Simulation summary

LaYLu4N6 (space group C2, no. 5) was studied in WC (remark: doubtful: it includes the strain energy of another functional's geometry), where its ΔH_mix relative to LaY5N6 (C2/m) and LaLu5N6 (C2/m) equals 4.770 meV atom⁻¹.